Simulation summary

Crystal  Space group  System  Functional  Remark  ω_max(Γ) [cm⁻¹]
Co2C  Pnnm, orthorhombic  under biaxial strain of -2.25% in the (001) plane  DFT (PBEsol)  without LO-TO splitting  757